Simulation summary

r2SCAN meta-GGA gives La₂MnAgC (lanthanum manganese silver carbide) (P4/mmm) an average interband contribution to Im(ε) in the 800–2500 nm range of 26.
r2SCAN meta-GGA gives CeAcVN4 (Cmcm) a colour parameter L* of 67, a color coordinate a* of 3, a CIELAB b* of -1 and a colour coordinate C* (CIELAB) of 3.
r2SCAN meta-GGA gives intermetallic Sc₄IrPt₂ (R3̄m) an interband imaginary permittivity ε″ at 3 eV of 7.9 and an interband imaginary permittivity ε″ at 5 eV of 11.
r2SCAN+rVV10 gives Ra2OCl2 (Ibam) an electron effective mass along [010] of 0.36 m0, an electron effective mass along [001] of 0.38 m0 and an electron effective mass m_e* along the a direction of 0.39 m0.
r2SCAN meta-GGA gives Tb2Fe17C3 (R-3m) a 5d orbital population per Tb atom (occupied states) of 2.4, a Tb 5d-band center vs. E_F (occupied states) of -2.81 eV, a 3d orbital population per Fe atom (occupied states) of 6.7, a Fe 3d-band center vs. E_F (occupied states) of -2.63 eV, a 2p orbital population per C atom (occupied states) of 3.4 and a C 2p-band center vs. E_F (occupied states) of -4.50 eV.
r2SCAN+U shifted to the HSE06 gap gives Mn2FeSnO6 (P1) a n(589 nm) at 47° from the b axis of 2.38, a principal refractive index at 589 nm (axis inclined 28° to c) of 2.62 and a refractive index at 589 nm in a direction 17° from the a axis of 2.66.
r2SCAN+rVV10 shifted to the HSE06 gap gives Ag₃Sc₃HfTe₈ (silver scandium hafnium telluride) (R3̄m) a n_⊥c (λ = 589 nm) of 4.70 and a n (E ∥ c, λ = 589 nm) of 4.11.
r2SCAN meta-GGA predicts that SrPd4Si4 (I4/m) has an enthalpy of formation of -0.7 eV atom⁻¹.
r2SCAN meta-GGA predicts that YMnSb₃ (yttrium manganese antimonide) (Pbcm) has a manganese site moment of 3.60 μB.
r2SCAN+rVV10 gives NpCl5 (I4/m) a maximum spin moment within an atomic sphere of 2.14 μB.
r2SCAN shifted to the HSE06 gap gives Bi1 K1 O12 P4 (P2₁/c) a n_∞ of 1.68, a clamped-ion dielectric permittivity ε(∞) of 2.81, a n(589 nm) of 1.69, a birefringence Δn at long wavelengths of 0.014, a refractive-index anisotropy at 589 nm of 0.016 and an Abbe number of 53.
r2SCAN meta-GGA predicts that Cu8AuZn4 (Pmm2) has a ħω_p (intraband, unscreened) of 7.03 eV, a minimum Drude plasma frequency over polarization directions of 6.31 eV, a lowest plasmon energy ħω_pl of 11.81 eV, a negative of the ratio of the real to the imaginary part of the permittivity at 633 nm of 1.8, an absorptance averaged over the solar spectrum in the opaque limit of 21 % and a visible transmittance T_vis at a film thickness of 10 nm of 37 %.
r2SCAN meta-GGA gives Mg₄Ir₂GaSi (magnesium iridium gallium silicide) (P6̄m2) a reflectance (λ = 450 nm) of 48 %, a reflectance (λ = 550 nm) of 52 %, a reflectance (λ = 633 nm) of 49 % and a reflectance (λ = 650 nm) of 48 %.
r2SCAN meta-GGA gives intermetallic Mg₈Pt₂Bi₃ (Cmmm) a shortest Mg–Pt bond length of 2.72 Å and a shortest Mg–Bi bond length of 2.93 Å.
r2SCAN meta-GGA predicts that Rh2SnS3 (P-3m1) has an avg. Bader vol. (Rh) of 15.5 Å³, an avg. Bader vol. (Sn) of 18.8 Å³ and an avg. Bader vol. (S) of 19.2 Å³.
r2SCAN meta-GGA predicts that K₂NaIrO₄ (potassium sodium iridium oxide) (I4̄) has a magnitude of m_s(Ir) with SOC of 0.62 μB, a magnitude of m_s(O) with SOC of 0.20 μB and a total m_s (with SOC) of 1.86 μB per formula unit.
r2SCAN+rVV10 predicts that NaLiPuCl₅ (sodium lithium plutonium chloride) (C2/c) has an average volume per atom of 27 Å^3/atom.
r2SCAN+U+rVV10 gives Cr1 F6 In1 Sb1 (P1) a hole effective mass at 17° from [101] of 1.8 m0, a hole effective mass at 16° from [111̄] of 4.1 m0 and a m_h* (19° from b*) of 12 m0.
HSE06 hybrid DFT gives AgInF₄ (silver indium fluoride) (Cmmm) a calculated band-gap energy of 2.9 eV.
r2SCAN+rVV10 gives KThBr₅ (potassium thorium bromide) (Cmcm) an energy above the ground-state hull of 61 meV/atom, a crystal binding energy relative to isolated atoms of 4.03 eV atom⁻¹, a calculated density of 4.49 g/cc and an energy of formation including the spin-orbit interaction of -1.928 eV atom⁻¹.
r2SCAN meta-GGA predicts that intermetallic YScPd (Pnma) has a ħω_p (intraband, unscreened) of 2.26 eV, a minimum Drude plasma frequency over polarization directions of 1.77 eV, a lowest plasmon energy ħω_pl of 12.39 eV, a negative of the ratio of the real to the imaginary part of the permittivity at 633 nm of 0.17, an absorptance averaged over the solar spectrum in the opaque limit of 47 % and a visible transmittance T_vis at a film thickness of 10 nm of 34 %.
r2SCAN meta-GGA gives LaY₂GaC (lanthanum yttrium gallium carbide) (P4/mmm) a reflectance (λ = 450 nm) of 51 %, a reflectance (λ = 550 nm) of 48 %, a reflectance (λ = 633 nm) of 49 % and a reflectance (λ = 650 nm) of 50 %.
r2SCAN meta-GGA predicts that Sr3ZrSi2O9 (P21/c) has a 4d orbital population per Zr atom (occupied states) of 1.8, a band center ε_4d − E_VBM of occupied Zr states of -2.47 eV, a 3p orbital population per Si atom (occupied states) of 0.9, a band center ε_3p − E_VBM of occupied Si states of -3.68 eV, a 2p orbital population per O atom (occupied states) of 5.2 and a band center ε_2p − E_VBM of occupied O states of -1.91 eV.
r2SCAN meta-GGA gives intermetallic Y₂InSn₃ (Cmmm) a reflectance (λ = 450 nm) of 58 %, a reflectance (λ = 550 nm) of 57 %, a reflectance (λ = 633 nm) of 59 % and a reflectance (λ = 650 nm) of 60 %.
r2SCAN meta-GGA gives Na₂Mn₂TiS₆ (sodium manganese titanium sulfide) (C2/m) a magnitude of the Mn quadrupole coupling constant of 5.06 MHz, a highest NQR transition frequency for Mn of 1.43 MHz, an EFG V_zz (Ti) of 3.77 ×10²¹ V/m², a η_Q(Ti) of 0.21, a magnitude of the Ti quadrupole coupling constant of 22.5 MHz and a highest NQR transition frequency for Ti of 4.81 MHz.
r2SCAN meta-GGA gives LiAgCaCl₄ (lithium silver calcium chloride) (Imma) an EFG V_zz (Li) of 0.044 ×10²¹ V/m², a η_Q(Li) of 0.01, a magnitude of the Li quadrupole coupling constant of 0.042 MHz, a highest NQR transition frequency for Li of 0.021 MHz, an EFG V_zz (Ag) of -5.82 ×10²¹ V/m² and a η_Q(Ag) of 0.53.
r2SCAN+rVV10 predicts that KNa₂InCl₆ (potassium sodium indium chloride) (R3) has an electron band mass of 0.91 m0.
r2SCAN+rVV10 gives BiAuBr6 (P-1) a calculated lowest direct bandgap including spin-orbit interaction of 1.41 eV.
r2SCAN meta-GGA gives intermetallic Y₃Mg₄Rh₄ (Immm) an average QTAIM charge of Y of 1.62 e, an average QTAIM charge of Mg of 1.45 e and an average QTAIM charge of Rh of -2.66 e.
r2SCAN+U gives CuCr₂O₅ (copper chromium oxide) (C2/c) a volume dependence of the magnetic moment, ∂ln m/∂ln V of 0.75 and an inverse volume compressibility of 171 GPa.
r2SCAN meta-GGA gives Ca₂ScGaSe₅ (calcium scandium gallium selenide) (Cmc2₁) a Pugh ratio (K/G) of 1.83, a v_l of 4.26 km/s, a speed of sound (transverse waves) of 2.40 km/s, an average sound speed v_avg of 2.66 km/s, a Debye temperature θ_D of 274 K and a minimum phonon thermal conductivity of 0.60 W/(m·K).
HSE06 hybrid DFT gives ordered Ga₀.₇₅Al₀.₂₅P (I4̄2m) a calculated smallest valence-to-conduction band separation at the same k-point of 2.30 eV and a calculated E_g (with SOC) of 2.25 eV.